Simulation summary

When C1 Ru1 Zr1 (space group P-62m, No. 189) is calculated with DFT-PBEsol, the ΔE$_{f}$ is -0.3 eV atom⁻¹.

When Ag1 Cu1 Pt1 Sb1 (space group F-43m, No. 216) is calculated with AM05, the ΔE$_{f}$ is 0.0 eV atom⁻¹.

When In3 La2 Zn1 (space group Cm, No. 8) is calculated with DFT-PBEsol, the ΔE$_{f}$ is -0.5 eV atom⁻¹.

When Au1 Mg2 Sr1 (space group Cmcm, No. 63) is calculated with MACE-MPA-0 (machine-learned potential), the ΔE$_{f}$ is -0.5 eV atom⁻¹.

When TiMo2VSi4 (space group Pmm2) is calculated with PET-MAD-S 1.6 (machine-learned potential), the ΔE$_{f}$ is -0.3 eV atom⁻¹.

When Al3 Ir1 Nb2 (space group P6$_{3}$/mmc, No. 194) is calculated with r2SCAN+rVV10, the ΔE$_{f}$ is -0.7 eV atom⁻¹.

We ran hybrid DFT (HSE06) on Pt1 Rh4 Ti1 (space group F-43m, No. 216) (remark: doubtful: it includes the strain energy of another functional's geometry) and found that its ΔE$_{f}$ is -0.2 eV atom⁻¹.

When Cd2 S1 Se4 Zn3 (space group R3m, No. 160) is calculated with hybrid DFT (HSE06), the ΔE$_{f}$ is -0.8 eV atom⁻¹.

We ran DFT (LDA) on SrSn3Se4 (space group Pm-3m) and found that its ΔE$_{f}$ is -0.8 eV atom⁻¹.

We ran OFR2 on dinickel phosphide (Ni$_{2}$P) (space group Fm-3m, No. 225) and found that its ΔE$_{f}$ is -0.5 eV atom⁻¹. As measured, Ni2P (P-62m) has a formation enthalpy of -44 kcal/mol (298 K).

When As1 F1 Na2 Sr1 (space group P4/mmm, No. 123) is calculated with DFT (LDA), the ΔE$_{f}$ is -1.8 eV atom⁻¹.

When Be1 Te2 Zn1 (space group P-4m2, No. 115) is calculated with DFT (r2SCAN), the ΔE$_{f}$ is -0.5 eV atom⁻¹.

When Al1 Mo1 Ni1 (space group Imma, No. 74) is calculated with r2SCAN+rVV10, the ΔE$_{f}$ is -0.4 eV atom⁻¹.

We ran SOGGA11 on KRbAuBr3Cl (space group Pm) and found that its ΔE$_{f}$ is -1.1 eV atom⁻¹.

We ran WC on Mg4 O5 V1 (space group I4/m, No. 87) (remark: not the ground state; doubtful: it includes the strain energy of another functional's geometry) and found that its ΔE$_{f}$ is -2.5 eV atom⁻¹.

We ran DFT (LDA) on Ag2 Mg1 S4 Sn1 (space group I-42m, No. 121) and found that its ΔE$_{f}$ is -0.6 eV atom⁻¹.